Calculated properties

Compound	Symmetry	Case	Theory	Remark	Result
Si(100)-(2×1):H (one H per dimer atom)	-	reaction Si-H* + AlMeCl2 → Si-AlCl2* + CH4 (ligand exchange on a hydrogen-ended surface), slab area 1.18 nm² per cell	HSE06-D3(BJ)//r²SCAN+rVV10	not checked against measurements	intrinsic activation energy (adsorbed state to transition state) 1.34 eV; E(TS) − E(separated reactants) 0.54 eV; reverse energy barrier from the product state before desorption 1.54 eV; effective barrier with desorption included (largest climb from any state to a later one along the reaction path) 1.34 eV
monoclinic As2Se3	C2/m, No. 12	Li_As center, Wyckoff letter i, multiplicity 4, bonded to 6 Se, mean bond length 2.68 Å	r²SCAN+rVV10 with HSE06 band edges	this method missed its lab check	(0/-2) level relative to the valence band maximum 0.02 eV; (0/-2) level's depth below the conduction band minimum 1.04 eV
orthorhombic HfO2	Pca21, No. 29	Mg_Hf-Ta_Hf, charge 0, spin 1/2, about C1 symmetry, nucleus: Mg with 7 O at 2.10 to 2.44 Å, part of the defect, 2.1 Å from the atom with the most spin	r²SCAN on HSE06 geometries	this charge is never the stable one; the electron may be partly the host's own; the isotropic part lacks core polarization	isotropic part of the ²⁵Mg hyperfine tensor 2.72 MHz; anisotropic ²⁵Mg hyperfine coupling constant b (A∥ = a + 2b) -0.18 MHz
reactant complex of the gas-phase abstraction MoHCp(CO)3 + Cl → MoCp(CO)3 + HCl	-	S = 1/2	ωB97X-D3(BJ)	-	entropy with respect to the infinitely separated reactants (298 K, 1 bar) -106.4 J/(mol K); length of the additional Mo-Cl bond between the two reactants 2.69 angstrom; Mo-Cl Mayer bond order (extra bond between the reactants) 0.76; Hirshfeld fragment charge (first reactant) 0.41 e; excess of spin-up over spin-down electrons on the first reactant's atoms 0.81
ordered Hf0.5Zr0.5O2	Pc, No. 7	F_O-H_i, 1Hf+2Zr-coordinated O site (mean 2.11 Å), net spin polarization 0 μB in the +2 charge state and 1 μB in the +1 charge state	DD-r²SCAN + one-dimensional multiphonon theory with HSE06 coupling	one charge is never the lowest (negative U); the pair isn't bound at some charges; from an extrapolated curve; near or past the s-wave limit, so it only shows fast capture; such values missed their lab check badly, and real capture can be far faster	σ_n (direct multiphonon, 300 K, q = +2) 7.8e-13 cm²
zinc-blende-type Al0.75Sc0.25N alloyed with Ca and Hf at cation fractions of 8.33% and 8.33%, respectively	-	stress-free, Al28Sc12Hf4Ca4N48 SQS supercell, one configuration	r²SCAN+rVV10	-	effective coordination number of aluminum 4.0; average bond length l_av of Al 1.920 angstrom; effective coordination number of scandium 3.9; average bond length l_av of Sc 2.070 angstrom; effective coordination number of calcium 4.0; average bond length l_av of Ca 2.277 angstrom
indium zinc oxide (amorphous, 1 In per 5 Zn)	-	O atom (bonded to 4 Zn; 3.64 Å from the defect) at interstitial H (charge -1; as a hydroxyl; nearest metals Zn at 2.4 Å, Zn at 2.4 Å, Zn at 2.6 Å, Zn at 2.8 Å and In at 2.9 Å)	LAK on r²SCAN geometries	such values missed their lab check; a learned potential made the glass; it may ionize in a larger cell; metals trap two of the electrons, and in HSE06 such forms are almost never as stable as charge +1	¹⁷O NMR quadrupolar coupling parameter C_Q -3.80 MHz
HCOO on CH2CHCHCH2-precovered Mo(110) (1.8 CH2CHCHCH2/nm²)	-	cell cross-section 1.12 nm^2	r²SCAN+rVV10//rev-vdW-DF2	the same calculation in rev-vdW-DF2 missed its lab check on clean surfaces; the layer has a lower arrangement that the search missed	formation energy relative to H2O(g), CH4(g) and H2(g) -0.25 eV; adsorption energy penalty vs. the clean surface (positive = weaker binding) -0.15 eV
amorphous Al2O3 on amorphous InGaZnO4	-	O atom (bonded to 1 S at 1.71 Å, 1 Al at 1.84 Å and 1 In at 2.15 Å; bonded to the added S; at the interface) at an O vacancy with added S (charge +2; 0.7 Å into the amorphous InGaZnO4 from the interface) in a stack	r²SCAN ΔSCF on HSE06 geometries	atoms' shifts narrowly missed their lab check; one small model of the interface; includes a wider rearrangement of the stack; atoms move off their sites	core-level O 1s binding-energy shift (relative to the mean line inside the atom's own layer without the defect) 1.46 eV
hydroxylated (0001) surface of hexagonal La2O3 with 10.0 OH groups per nm²	-	reaction O-TaCl4* + H2O → O-TaCl3(OH)* + HCl (co-reactant's ligand exchange; following O-H* + TaCl5 → O-TaCl4* + HCl; the grafted Ta is bonded to two O of the surface; one surface proton has also moved), periodic surface cell, 1.20 nm²	r²SCAN+rVV10	not checked against measurements	energy of the separated products relative to the separated reactants 0.27 eV; reaction energy from separated reactants to separated products, best site found 0.17 eV; energy change from separated reactants to products still adsorbed on the surface -0.20 eV; desorption energy of the gaseous product 0.47 eV
clean C54-TiSi2(001)	-	N atom (bonded to H, and to 2 Si and 2 Ti of the surface) of intact adsorbed NH, coverage 0.64 × 10¹⁴ cm⁻²	RPBE ΔSCF on r²SCAN+rVV10 geometries	not checked against measurements; the thin slab distorts; the surface is metastable, as it has a lower form	N 1s BE shift from N with 3 bonded H neighbors in NH3 vapor (WF of the adsorbate-free surface added) -3.24 eV
reaction Pt(CH2)(CH3)(cod)* → Pt(CH3)(cod)* + CH2* on Pt(111)	-	cod: 1,5-cyclooctadiene	r²SCAN+rVV10//rev-vdW-DF2	the same calculation in rev-vdW-DF2 missed its lab check; an adsorbate's ring lies on the surface, and has nearly left its metal	reaction barrier measured from the adsorbed reactant 0.50 eV